Simulation summary

crystal & space group & system & method & remark & surface energy [J/m2] & experimental value \\
\hline
rutile tungsten(IV) oxide(100) surface & - & t_film = 12.3 Å & DFT-LDA & - & 2.17 & - \\
fluorite-type platinum dialuminide(110) surface & - & t_film = 12.6 Å & DFT-LDA & doubtful: it includes the strain energy of another functional's geometry & 1.53 & - \\
gold sesquioxide (Au2O3) & Fdd2 & (010) facet, t_film = 6.4 Å & DFT (PBEsol) & - & 1.30 & - \\
hcp copper(10-10) surface & - & t_film = 10.9 Å & WC & doubtful: it includes the strain energy of another functional's geometry & 1.69 & Cu (Fm-3m): mean surface energy 1.65 J/m² (solid-vapour) \\
HgMgSeTe(11-20) surface & R3m & t_film = 13.5 Å & DFT (PBEsol) & doubtful: it includes the strain energy of another functional's geometry & 0.26 & - \\
ordered In0.25Al0.75As(010) surface & Cm & t_film = 10.2 Å & PET-OMAD-S (machine-learned potential) & - & 0.63 & - \\
SrCaTi2O6 & I-42m & (100) surface, 5.4 Å film & DFT (PBEsol) & - & 0.92 & - \\
Cd3SSeTe(100) surface & Imm2 & t_film = 8.9 Å & PBEsol+D3(BJ) & doubtful: it includes the strain energy of another functional's geometry & 0.57 & - \\
elemental ruthenium (Ru) & - & (10-10) facet, t_film = 11.6 Å & DFT (PBEsol) & - & 3.40 & - \\
palladium (Pd) & - & (111) facet, t_film = 4.5 Å & MEAM (force field) & - & 1.43 & Pd (fcc, Fm-3m): mean surface energy 2.1 J/m² \\
PtSiTi(001) surface & Pnma & t_film = 14.8 Å & DFT (PBE) & - & 2.26 & - \\
MnP-type nickel monosilicide(100) surface & Pnma & t_film = 10.2 Å & DFT (PBE) & - & 2.13 & - \\
rock-salt yttrium monobismuthide(110) surface & Fm-3m & t_film = 11.0 Å & DFT-LDA & doubtful: it includes the strain energy of another functional's geometry & 1.17 & - \\
AuPZr4(101) surface & P4/mcc & t_film = 6.2 Å & DFT (PBEsol) & - & 1.82 & - \\
anti-Ruddlesden-Popper Ca4OP2(100) surface & - & t_film = 11.1 Å & DFT (PBEsol) & - & 0.97 & - \\
In3Ga2P2As3 & R3m & (11-20) surface, 8.2 Å film & PET-OMat-S (machine-learned potential) & - & 0.46 & - \\